graphite cut parallel to the (0001) plane, one impact of a neutral 14 eV Ar atom, approach at 60° from perpendicular, extrapolated incoming path passing two first-layer C atoms at 1.62 and 0.99 Å, target temperature 0 K, depth increasing inward from the highest host atom / r2SCAN molecular dynamics (remark: one trajectory, not a mean) / kinetic energy of the projectile at t = 51.2 fs: 9.76 eV / kinetic energy of the projectile at t = 70.5 fs: 9.38 eV / kinetic energy of the projectile at t = 89.8 fs: 9.43 eV / kinetic energy of the projectile at t = 109 fs: 9.48 eV / kinetic energy of the projectile at t = 128.2 fs: 9.48 eV
isolated neutral Li–Be atom pair, different orbitals for different spins, lowest state found / scalar-relativistic r2SCAN / ⟨S²⟩ value at R = 0.25 Å: 3.75 / ⟨S²⟩ value at R = 0.3 Å: 3.75 / ⟨S²⟩ value at R = 0.35 Å: 3.75 / ⟨S²⟩ value at R = 0.4 Å: 3.75 / ⟨S²⟩ value at R = 0.45 Å: 3.75 / ⟨S²⟩ value at R = 0.5 Å: 3.75
aqueous cleavage of the Si-O bond of SiF2-O in the ring SiF2O(SiH2O)3 (a cluster model of SiO2) by acid hydrolysis with H3O⁺, extra explicit waters: 3, etchant: 1 M, mechanism: associative / ωB97M-V/SMD//B3LYP-D4 (remark: this method missed its lab check; probably too high, as the hydronium must stay beside the bond) / relative electronic energy of intermediate 3 (adduct, separated reactants as zero): 0.5 kJ mol⁻¹ / electronic energy of the fourth saddle point (Si–O dissociation step) relative to the separated-reactant asymptote: 3.3 kJ mol⁻¹ / ΔE_elec of the product complex vs. separated reactants: -13.1 kJ mol⁻¹
Lu,Nb-codoped polar orthorhombic ZrO2 (Pca2₁) with 12.5% Lu and 12.5% Nb on the cation sites, zero external stress, random alloy modelled by one Zr24Lu4Nb4O64 SQS / r2SCAN+rVV10 / effective coordination of Lu atoms: 6.7 / average bond length of Lu: 2.227 angstrom / effective coordination of Zr atoms: 6.7 / average bond length of Zr: 2.144 angstrom / effective coordination of Nb atoms: 6.3 / average bond length of Nb: 2.036 angstrom
gas-phase dissociative ionization e⁻ + AlF3(thf) → AlF3 + THF⁺ + 2 e⁻, thf: tetrahydrofuran / r2SCAN-D4//ωB97X-D3(BJ) (remark: not checked against measurements) / minimum energy thermochemically required for the reaction at 0 K: 10.61 eV
dissociative electron attachment to gas-phase MoH2Cl2 yielding H⁻ and MoHCl2 / PBE0-D3(BJ)//ωB97X-D3(BJ) (remark: not checked against measurements) / minimum energy thermochemically required for the reaction at 0 K: 1.82 eV
gas-phase ligand exchange Cu(hfac)(vtms) + AlH3 → CuH(vtms) + AlH2(hfac), hfac: hexafluoroacetylacetonate, vtms: vinyltrimethylsilane, SiC5H12 / PW6B95-D3(BJ)//ωB97X-D3(BJ) (remark: not checked against measurements) / molar reaction enthalpy ΔrH at T = 298 K: -67.8 kJ mol⁻¹
pristine Ru(0001), band of the antisymmetric deformation of CH3 bonded to N (the lower in wavenumber of 2 such; 2 modes per cell) at the reacting site after the step Hf(NMe2)4 → Hf(NMe2)3* + NMe2*, lateral cell size 1.0 nm² / rev-vdW-DF2 (remark: not checked against measurements; the product may have lower forms) / absolute IR intensity A per cell (E-field perpendicular to the surface): 0.6 km/mol
hydrogenated amorphous silicon carbonitride (SiCN:H) with 39% H (modelled as Si36N22C28H54), reaction Si-C + NH3 → Si-NH2 + H-C of one molecule with one Si-C bond, at one 1.89 Å bond picked for a low product, with the attacked Si bonded to 1 H, 1 N and 2 C, and the leaving C to 1 H and 3 Si at angles of 90°, 110° and 146° to the bond / PBE0-D3(BJ) on r2SCAN+rVV10 geometries (remark: not checked against measurements; the glass is a bond-switching model) / pre-reactive complex energy relative to the separated reactants (free molecule and empty glass): -0.45 eV
pristine Pt(111), one impact of a neutral 14.3 eV Xe atom, approach at 45° from perpendicular, extrapolated incoming path passing two first-layer Pt atoms at 0.92 and 1.05 Å, target temperature 0 K, depth increasing inward from the highest host atom / r2SCAN molecular dynamics (remark: one trajectory, not a mean) / Ek(slab) after 87.2 fs: 1.85 eV / Ek(slab) after 94.9 fs: 4.74 eV / Ek(slab) after 139.2 fs: 3.77 eV / Ek(slab) after 180.9 fs: 2.88 eV / Ek(slab) after 201.6 fs: 3.39 eV / Ek(slab) after 243.4 fs: 2.68 eV
removal of one oxygen atom from an isolated MoOCl(OH) molecule to leave MoCl(OH) / PBE0-D3(BJ)//ωB97X-D3(BJ) (remark: not checked against measurements) / bond strength (BDE, 0 K): 6.49 eV
wurtzite GaN in P6_3mc, Sb atom occupying a N lattice site, energetically preferred configuration in each charge state / r²SCAN (remark: the spin is unsure; not checked against measurements) / relaxation volume in charge state +2 with the Fermi level at the valence band maximum: 24.1 Å3 / relaxation volume at charge +2, Fermi level at the bottom of the conduction band: 35.5 Å3 / slope of defect formation energy vs. (001) biaxial tensile strain, charge state +2, Fermi level at VBM: -421 meV/% / slope of defect formation energy vs. tensile strain, uniaxial stress along [100], charge +2, Fermi level at the valence band edge: -142 meV/%
α-cristobalite SiO2(101) with a surface Si–CH3 density of 4.9 nm⁻², C atom (in C4F6; bonded to 2 F and C, and to C of the surface) of reacted hexafluorobutadiene (turned into C5H3F6 (with CH3 from the slab, on Si)), adsorbate coverage of 0.61 per nm² / HSE06 ΔSCF on r2SCAN+rVV10 geometries (remark: not checked against measurements; other products may be lower) / C 1s BE shift (reference: C attached to C and 2 F in C4F6 vapor): -1.31 eV
a single Cu adatom on Cu(111) with Ge in a quarter of its top layer / transition-state theory on RPBE with r2SCAN+rVV10's prefactor (remark: not checked against measurements; the added element's arrangement is assumed; only a scale, as the barrier is under 3 kT) / Γ_hop per path in the easiest direction at 250 °C: 1.7e+11 s⁻¹ / Γ_hop per path in the easiest direction at 400 °C: 2.8e+11 s⁻¹
bare Rh(111) surface, surface Rh atom (bonded to 9 Rh, and to 2 C of the adsorbate; 0.1 Å above the adsorbate-free surface's top heavy atom; one of 2 alike) beside intact adsorbed aniline, adsorbate coverage of 1.01 per nm² / r2SCAN+rVV10 / length of the shortest rhodium–rhodium bond: 2.67 angstrom / longest Rh–Rh bond: 2.82 angstrom / smallest r(Rh–C) to the adsorbed species: 2.13 angstrom / length of the longest rhodium–carbon bond to the adsorbed species: 2.19 angstrom
substitutional N at the O site in a-InGaZnO with In:Ga:Zn = 10:1:1, at an O site with original In–O bond lengths of 2.01, 2.12 and 2.14 Å / HSE (remark: a learned potential made the glass; not checked against measurements, and a related check on crystals missed; one site in one model) / reaction energy for filling the oxygen vacancy with ½N2 (charge state 0 → -1, Fermi level at the CBM, negative if favorable): 1.81 eV / reaction energy for filling the oxygen vacancy with ½N2 (charge state +2 → -1, Fermi level at the CBM, negative if favorable): 1.53 eV
gas-phase dissociative electron attachment e⁻ + GeMe3(NC4H8) → GeMe3 + NC4H8⁻, ligand: pyrrolidino / ωB97M-V//ωB97X-D3(BJ) (remark: not checked against measurements) / minimum energy thermochemically required for the reaction at 0 K: 2.72 eV
the gas-phase dissociative ionization e⁻ + BH3(AsH3) → BH2(AsH3) + H⁺ + 2 e⁻ / PBE0-D3(BJ)//ωB97X-D3(BJ) (remark: not checked against measurements) / minimum energy thermochemically required for the reaction at 0 K: 17.53 eV
solution-phase equilibrium [Mn(OH)3(H2O)]⁻ ⇄ [Mn(OH)4]²⁻ + H⁺ (solvent: water) / LC-ωPBE-D3(BJ)/SMD//B3LYP-D4 with no outer waters and a literature proton hydration energy (remark: the same calculation in ωB97M-V/SMD missed its lab check; the method's mean absolute error on like measurements is 4.1 log units) / acid dissociation exponent at 25 °C: 18.1
In2O3 with an amorphous structure, In atom (bonded to 5 O; 3.91 Å from the defect) at an O vacancy holding one H (charge +1; as H on metal; the missing O was bonded to 3 In; nearest metals In at 2.1 Å, In at 2.3 Å, In at 3.1 Å, In at 3.7 Å and In at 3.9 Å) / r²SCAN (remark: not checked against measurements; a learned potential made the glass; includes a lasting rearrangement of the glass; without the cell's charged background, about 0.2 eV higher per unit of positive charge; with the core hole its sign may differ) / initial-state In 1s binding energy relative to the average for indium in the defect-free film: -0.18 eV / change in the atom's initial-state In 1s binding energy on introducing the defect: -0.17 eV
gaseous Zr(NMe2)(OH), name: (dimethylamido)(hydroxo)zirconium / r2SCAN-D4//ωB97X-D3(BJ) (remark: not checked against measurements) / E(neutral) − E(anion) at the anion's equilibrium geometry: 0.37 eV
germanium-doped silicon (Fd-3m) with a substitutional dopant concentration of 2.3×10²⁰ cm⁻³ (0.463 at.%), periodic dopants in the neutral charge state, lattice vectors of the r2SCAN-relaxed undoped host, spin-orbit effects omitted / r²SCAN (remark: not checked against measurements; the relaxation didn't fully converge) / conduction electron group velocity as a fraction of the undoped band's at the filling level for one electron per dopant atom, corrected for folding by the dopant superlattice: 1 / Bloch character of the unfolded conduction band at the filling level for one electron per dopant atom: 100 % / Ge character of the CB (at EF for 1 e⁻ per dopant): 0.7 % / projection of the pristine host conduction band onto the atom the dopant replaces, at the Fermi energy assuming one electron per dopant: 0.5 %
wurtzite ZnO in P63mc, Sn on Zn's site next to a vacancy of Zn, charge +1, spin 1/2, about C1 symmetry, nucleus: Zn with 4 O at 1.93 to 2.01 Å, 2.01 Å from the atom with the most spin / HSE (remark: the isotropic part lacks core polarization) / isotropic part of the zinc-67 hyperfine coupling: -17.1 MHz / ⁶⁷Zn dipolar hyperfine coupling T (A∥ = a_iso + 2T): 2.09 MHz
TaBr5 + SiHCl3 → Ta(SiCl3)Br4 + HBr silylation transition state in the gas phase, reaction path with 2S+1 = 1 / ωB97X-D3(BJ) / magnitude of ν_imag: 79 cm^-1 / internuclear distance R(Ta–Cl) of the additional bond between the two reactant fragments: 3.01 angstrom / Ta–Cl Mayer BO (additional inter-reactant bond): 0.24 / total Hirshfeld charge of the reactant 1 fragment: 0.00 e